Relaxed structures from a DFT study of the ligand transfer Cl* + Ga(CH3)3 → CH3* + GaCl(CH3)2, which hands CH3 to a top Mg atom (originally bonded to 5 Cl) on MgCl2(10-14)

They can include metastable forms and reference structures, such as a clean host or a free molecule. Learned potentials proposed many of the starting structures, and made any amorphous part.

A slab (C3Cl48GaH9Mg24), relaxed in r2SCAN+rVV10 with the first 18 atoms held:
85
Lattice="13.0282 0 0 -5.1109 11.9838 0 0 0 25" pbc="T T F"
Cl 9.892 1.832 6.002
Cl 6.869 3.83 6.003
Cl 3.846 5.826 6.003
Cl 0.823 7.823 6.002
Cl -2.2 9.82 6
Cl 7.805 11.818 6
Cl 5.068 1.102 6.438
Cl 2.045 3.099 6.439
Cl -0.978 5.096 6.438
Cl 9.027 7.093 6.437
Cl 6.004 9.091 6.437
Cl 2.981 11.088 6.438
Mg 7.574 1.609 6.532
Mg 4.551 3.606 6.533
Mg 1.528 5.603 6.533
Mg -1.496 7.6 6.531
Mg 8.51 9.597 6.531
Mg 5.486 11.595 6.531
Mg 4.964 0.94 8.917
Mg 1.933 2.932 8.919
Mg -1.094 4.924 8.924
Mg 8.913 6.92 8.923
Mg 5.894 8.923 8.918
Mg 2.873 10.928 8.917
Cl 2.513 0.512 8.962
Cl 7.435 1.396 8.961
Cl -0.521 2.506 8.975
Cl 4.409 3.389 8.959
Cl 9.482 4.494 8.985
Cl 1.38 5.382 8.957
Cl 6.464 6.498 8.974
Cl -1.644 7.375 8.957
Cl 3.441 8.506 8.962
Cl 8.365 9.375 8.956
Cl 0.421 10.5 8.96
Cl 5.343 11.379 8.958
Cl 4.9 0.835 11.431
Cl 1.873 2.837 11.433
Cl -1.151 4.833 11.442
Cl 3.921 5.972 11.418
Cl 8.852 6.831 11.441
Cl 0.902 7.951 11.436
Cl 5.83 8.83 11.432
Cl -2.112 9.942 11.435
Cl 2.802 10.828 11.431
Cl 7.911 11.943 11.418
Mg 2.454 0.418 11.477
Cl 9.999 1.962 11.549
Mg -0.582 2.41 11.496
Cl 6.947 3.976 11.541
Mg 9.414 4.391 11.499
Mg 6.4 6.404 11.495
Mg 3.377 8.415 11.476
Mg 0.355 10.399 11.473
Mg 3.747 5.728 13.826
Mg 7.755 11.689 13.825
Mg 0.753 7.727 13.857
Mg -2.259 9.717 13.856
Cl 2.343 0.224 13.963
Cl -0.61 2.212 14
Mg 6.812 3.844 14.04
Cl 9.334 4.28 13.975
Cl 6.23 6.297 13.999
Cl 3.243 8.236 13.965
Cl 0.243 10.231 13.968
Cl 7.48 1.468 14.14
Mg 9.932 1.787 14.056
Cl 4.437 3.481 14.223
Cl 5.418 11.441 14.22
Cl 1.442 5.503 14.394
Cl -1.561 7.499 14.397
Cl 8.453 9.481 14.395
H 10.385 2.82 16.137
H 7.567 4.639 16.138
H 10.334 1.047 16.44
H 5.973 3.868 16.463
Ga 7.847 1.994 16.576
C 9.846 2.005 16.635
C 7.048 3.821 16.653
H 2.21 11.528 17.03
H 5.837 0.507 17.062
C 6.886 0.488 17.361
H 10.038 2.201 17.696
H 7.158 4.09 17.709
H 6.929 0.518 18.452

A slab (C3Cl48GaH9Mg24), relaxed in r2SCAN+rVV10 with the first 18 atoms held:
85
Lattice="13.0282 0 0 -5.1109 11.9838 0 0 0 25" pbc="T T F"
Cl 9.892 1.832 6.002
Cl 6.869 3.83 6.003
Cl 3.846 5.826 6.003
Cl 0.823 7.823 6.002
Cl -2.2 9.82 6
Cl 7.805 11.818 6
Cl 5.068 1.102 6.438
Cl 2.045 3.099 6.439
Cl -0.978 5.096 6.438
Cl 9.027 7.093 6.437
Cl 6.004 9.091 6.437
Cl 2.981 11.088 6.438
Mg 7.574 1.609 6.532
Mg 4.551 3.606 6.533
Mg 1.528 5.603 6.533
Mg -1.496 7.6 6.531
Mg 8.51 9.597 6.531
Mg 5.486 11.595 6.531
Mg 4.964 0.94 8.916
Mg 1.932 2.932 8.919
Mg -1.094 4.923 8.924
Mg 8.913 6.919 8.923
Mg 5.895 8.923 8.917
Mg 2.874 10.928 8.916
Cl 2.513 0.512 8.962
Cl 7.435 1.396 8.961
Cl -0.522 2.506 8.977
Cl 4.408 3.389 8.959
Cl 9.482 4.494 8.986
Cl 1.379 5.382 8.957
Cl 6.464 6.498 8.975
Cl -1.644 7.375 8.958
Cl 3.442 8.506 8.962
Cl 8.365 9.374 8.956
Cl 0.421 10.5 8.96
Cl 5.343 11.379 8.958
Cl 4.899 0.835 11.431
Cl 1.873 2.837 11.433
Cl -1.151 4.833 11.444
Cl 3.92 5.972 11.42
Cl 8.852 6.831 11.441
Cl 0.902 7.951 11.437
Cl 5.831 8.83 11.433
Cl -2.111 9.941 11.434
Cl 2.802 10.828 11.431
Cl 7.911 11.943 11.415
Mg 2.454 0.418 11.475
Mg -0.583 2.411 11.498
Cl 6.947 3.975 11.531
Mg 9.414 4.391 11.502
Mg 6.401 6.405 11.494
Mg 3.378 8.416 11.476
Mg 0.354 10.399 11.472
Cl 9.999 1.963 11.557
Mg 3.75 5.729 13.827
Mg 7.756 11.686 13.822
Mg 0.755 7.728 13.856
Mg -2.258 9.715 13.853
Cl 2.343 0.223 13.961
Cl -0.607 2.21 14
Mg 6.806 3.832 14.022
Cl 9.322 4.281 13.978
Cl 6.232 6.29 13.999
Cl 3.244 8.238 13.965
Cl 0.243 10.231 13.969
Cl 7.476 1.458 14.136
Mg 9.933 1.786 14.071
Cl 4.435 3.48 14.221
Cl 5.42 11.437 14.216
Cl 1.445 5.505 14.397
Cl -1.559 7.499 14.399
Cl 8.455 9.479 14.395
H 10.412 2.832 16.126
H 7.525 4.571 16.135
H 10.398 1.058 16.433
H 5.962 3.76 16.504
Ga 7.88 1.946 16.57
C 9.882 2.005 16.612
C 7.041 3.749 16.678
H 2.329 11.457 16.983
H 5.933 0.391 17.111
C 6.996 0.396 17.359
H 10.048 2.208 17.677
H 7.167 4.044 17.725
H 7.091 0.399 18.447

A slab (C3Cl48GaH9Mg24), relaxed in r2SCAN+rVV10 with the first 18 atoms held:
85
Lattice="13.0282 0 0 -5.1109 11.9838 0 0 0 25" pbc="T T F"
Cl 9.892 1.832 6.002
Cl 6.869 3.83 6.003
Cl 3.846 5.826 6.003
Cl 0.823 7.823 6.002
Cl -2.2 9.82 6
Cl 7.805 11.818 6
Cl 5.068 1.102 6.438
Cl 2.045 3.099 6.439
Cl -0.978 5.096 6.438
Cl 9.027 7.093 6.437
Cl 6.004 9.091 6.437
Cl 2.981 11.088 6.438
Mg 7.574 1.609 6.532
Mg 4.551 3.606 6.533
Mg 1.528 5.603 6.533
Mg -1.496 7.6 6.531
Mg 8.51 9.597 6.531
Mg 5.486 11.595 6.531
Mg 4.955 0.934 8.919
Mg 1.93 2.926 8.924
Mg -1.092 4.921 8.923
Mg 8.917 6.925 8.917
Mg 5.897 8.931 8.916
Mg 2.876 10.926 8.915
Cl 2.501 0.508 8.977
Cl 7.431 1.391 8.959
Cl -0.524 2.496 8.985
Cl 4.402 3.385 8.958
Cl 9.487 4.5 8.975
Cl 1.379 5.377 8.959
Cl 6.464 6.508 8.963
Cl -1.64 7.376 8.956
Cl 3.444 8.502 8.959
Cl 8.367 9.381 8.958
Cl 0.425 10.498 8.962
Cl 5.347 11.383 8.961
Cl 4.896 0.839 11.433
Cl 1.87 2.836 11.444
Cl 6.944 3.974 11.421
Cl -1.154 4.832 11.442
Cl 3.925 5.954 11.437
Cl 8.853 6.833 11.434
Cl 0.911 7.944 11.435
Cl 5.825 8.831 11.43
Cl -2.095 9.946 11.417
Cl 2.811 10.822 11.431
Mg 2.44 0.413 11.499
Cl 9.967 1.978 11.534
Mg -0.593 2.391 11.5
Mg 9.423 4.409 11.495
Mg 6.401 6.419 11.477
Mg 3.378 8.402 11.472
Mg 0.366 10.404 11.475
Cl 7.911 11.948 11.557
Mg 6.772 3.733 13.828
Mg -2.25 9.69 13.822
Mg 3.776 5.732 13.858
Mg 0.764 7.719 13.855
Cl 2.416 0.213 14.001
Mg 9.829 1.837 14.025
Cl -0.681 2.284 13.977
Cl 9.255 4.294 14
Cl 6.267 6.241 13.965
Cl 3.266 8.233 13.969
Cl 0.255 10.209 13.962
Cl 5.39 11.446 14.146
Mg 7.844 11.773 14.072
Cl 7.458 1.484 14.224
Cl 8.443 9.441 14.218
Cl 4.467 3.509 14.399
Cl 1.462 5.502 14.399
Cl -1.552 7.483 14.395
H 0.405 0.838 16.128
H 10.558 2.582 16.134
H 8.308 11.049 16.436
H 8.992 1.777 16.501
C 12.905 0.012 16.619
Ga 5.793 11.943 16.582
C 10.069 1.764 16.68
H 5.342 9.473 17.01
H 3.838 10.399 17.123
C 4.899 10.401 17.376
H 0.052 0.215 17.682
H 10.191 2.065 17.726
H 4.989 10.411 18.465

A slab (CCl47H3Mg24), relaxed in r2SCAN+rVV10 with the first 18 atoms held:
75
Lattice="13.0282 0 0 -5.1109 11.9838 0 0 0 25" pbc="T T F"
Cl 9.892 1.832 6.002
Cl 6.869 3.83 6.003
Cl 3.846 5.826 6.003
Cl 0.823 7.823 6.002
Cl -2.2 9.82 6
Cl 7.805 11.818 6
Cl 5.068 1.102 6.438
Cl 2.045 3.099 6.439
Cl -0.978 5.096 6.438
Cl 9.027 7.093 6.437
Cl 6.004 9.091 6.437
Cl 2.981 11.088 6.438
Mg 7.574 1.609 6.532
Mg 4.551 3.606 6.533
Mg 1.528 5.603 6.533
Mg -1.496 7.6 6.531
Mg 8.51 9.597 6.531
Mg 5.486 11.595 6.531
Mg 4.958 0.937 8.926
Mg 1.942 2.939 8.92
Mg -1.087 4.938 8.92
Mg 8.918 6.924 8.923
Mg 5.892 8.917 8.913
Mg 2.868 10.919 8.917
Cl 2.507 0.517 8.987
Cl 7.432 1.387 8.959
Cl -0.508 2.521 8.971
Cl 4.413 3.39 8.958
Cl 9.494 4.506 8.987
Cl 1.388 5.393 8.956
Cl 6.465 6.497 8.977
Cl -1.64 7.389 8.956
Cl 3.437 8.495 8.971
Cl 8.361 9.377 8.958
Cl 0.417 10.497 8.983
Cl 5.339 11.369 8.957
Cl 4.9 0.846 11.443
Cl 10.012 1.957 11.45
Cl 1.888 2.86 11.437
Cl -1.139 4.858 11.437
Cl 8.856 6.836 11.441
Cl 5.824 8.819 11.431
Cl 2.809 10.818 11.44
Cl 7.878 11.98 11.447
Mg 2.439 0.432 11.515
Mg -0.557 2.447 11.486
Cl 6.969 3.946 11.464
Mg 9.442 4.41 11.519
Cl 3.934 5.943 11.457
Mg 6.412 6.392 11.498
Cl 0.895 7.954 11.458
Mg 3.367 8.385 11.483
Cl -2.13 9.962 11.465
Mg 0.344 10.409 11.503
H 5.704 10.529 13.749
Mg 9.966 1.577 13.863
Mg 6.879 3.719 13.893
Mg 3.802 5.72 13.882
Mg 0.732 7.747 13.882
Mg -2.319 9.789 13.893
Mg 7.556 11.807 13.862
Cl 2.312 0.277 13.974
Cl -0.646 2.316 13.989
Cl 9.344 4.232 13.975
Cl 6.303 6.245 13.977
Cl 3.27 8.239 13.969
Cl 0.243 10.247 13.981
H 4.322 11.403 14.092
C 5.402 11.433 14.301
Cl 7.614 1.494 14.435
Cl 4.545 3.506 14.412
Cl 1.471 5.529 14.411
Cl -1.599 7.56 14.409
Cl 8.372 9.607 14.437
H 5.458 11.147 15.359
